Calculated properties

Task: estimate the DD-r²SCANH result for AsB4P2Sb (Pmm2).
Answer: calculated minimum vertical band gap 1.447 eV

Task: estimate the WC result for ErPtBi (F-43m) (-1% biaxial strain in the (001) plane) (remark: doubtful: the run may have ended in a false, metastable or unconverged electronic or spin state).
Answer: magnetization M 0.9 Bohr magnetons per atom